Simulation summary

Calculations on CH8AsN3O4 in P21/c with r²SCAN+rVV10 yield a hole mass (along b) of 19 m_e and a hole mass (along c) of 24 m_e.

Calculations on o-CsCu5S3 with r²SCAN yield a hole mass (along b) of 0.24 m_e and a hole mass (along a) of 3.8 m_e.

With r²SCAN+rVV10, we obtain for Rb2TlNpS4 in P2/m a hole mass (at 7° from a) of 0.69 m_e, a hole mass (along b) of 1.5 m_e and a hole mass (at 7° from the normal to the ab plane) of 4.1 m_e.

With r²SCAN, we obtain for Ac3PdO6 in P-1 a hole mass (at 4° from b) of 3.0 m_e, a hole mass (at 8° from [101]) of 8.6 m_e and a hole mass (at 23° from [10−1]) of 15 m_e.

Calculations on Cs2VI2Cl4 in Immm with r²SCAN+U+rVV10 yield a hole mass (along c) of 0.98 m_e, a hole mass (along a) of 2.2 m_e and a hole mass (along b) of 2.3 m_e.

Calculations on C18H16N2S2 in P21/c with r²SCAN+rVV10 yield a hole mass (along b) of 3.9 m_e, a hole mass (along a) of 5.2 m_e and a hole mass (normal to the ab plane) of 36 m_e.

With r²SCAN, we obtain for Cs3MgH5 in I4/mcm a hole mass (in the ab plane) of 0.95 m_e and a hole mass (along c) of 0.88 m_e.

With r²SCAN+rVV10, we obtain for Na2ZnSiTe4 in I-42m a hole mass (in the ab plane) of 0.46 m_e and a hole mass (along c) of 1.1 m_e.